Task: estimate the r²SCAN+rVV10 result for Ag1 Cu1 In2 Se4 (I-4).
Answer: phonon free energy at 50 K 23 meV/atom, phonon free energy at 100 K 16 meV/atom, phonon free energy at 200 K -11 meV/atom, phonon free energy at 298 K -49 meV/atom, phonon free energy at 600 K -209 meV/atom and phonon free energy at 1000 K -481 meV/atom

Task: estimate the r2SCAN meta-GGA result for aragonite-type EuCO3.
Answer: phonon free energy at 50 K 94 meV/atom, phonon free energy at 100 K 92 meV/atom, phonon free energy at 200 K 80 meV/atom, phonon free energy at 298 K 62 meV/atom, phonon free energy at 600 K -27 meV/atom and phonon free energy at 1000 K -194 meV/atom

Q: What does r2SCAN meta-GGA give for TlHCO2 (Pnna)?
A: The phonon free energy at 50 K is 123 meV/atom, the phonon free energy at 100 K is 118 meV/atom, the phonon free energy at 200 K is 100 meV/atom, the phonon free energy at 298 K is 74 meV/atom, the phonon free energy at 600 K is -35 meV/atom and the phonon free energy at 1000 K is -225 meV/atom.

Task: estimate the r2SCAN meta-GGA result for L12 TaIr3.
Answer: phonon free energy at 50 K 27 meV/atom, phonon free energy at 100 K 23 meV/atom, phonon free energy at 200 K 4 meV/atom, phonon free energy at 298 K -27 meV/atom, phonon free energy at 600 K -165 meV/atom and phonon free energy at 1000 K -409 meV/atom